cesium tin bromide CsSn₂Br₅ (I4/mcm) by r2SCAN+rVV10 => mass per unit volume 4.73 g cm⁻³, cohesive energy per atom 3.07 eV/atom
Au₃Pd layer on the (111) face of iridium held at 150 °C by RPBE => d-band center -3.62 eV, lowest second-layer exchange energy 0.95 eV
CFI-framework SiO₂ at 380 K and 1 bar, 10% SF6 in N2 by VASP (PBE-D3) => separation factor 160
Cu grown on −2%-strained Pd(100) at 450 K and a deposition rate of 0.5 ML/s by VASP (PBE) => terrace migration energy Em 0.631 eV, log₁₀ of the island density N in cm⁻² 12.27, exposed seed fraction at a nominal coverage of 1 ML 0.698 %, proportion of atoms entering the seed by place exchange 0.1 %